1. amorphous InGaZnO4 of low density (5.24 g/cm³), O atom (neighbours Ga at 1.83 Å (which has 3 O), Ga at 1.86 Å (5 O), Zn at 1.99 Å (5 O); 2.77 Å from the defect) at an O vacancy with one H 2.5 Å away (charge 0; as H on metal; the missing O was bonded to 1 Ga and 2 Zn; the metals nearest to the vacant site are Ga at 1.7 Å, Zn at 1.8 Å, Zn at 2.2 Å, Ga at 3.5 Å and Zn at 3.6 Å): LAK on r²SCAN geometries (remark: a learned potential made the glass; this form is never the stable one in HSE06) s-projected atomic spin population (PAW sphere) 0.005 electrons, p spin population ρ$_p$ inside the atom's PAW sphere 0.065 electrons